HSEsol predicts that monoclinic CsAs3O6 (P21, monoclinic) has a net magnetic moment of 0.00 μB per atom.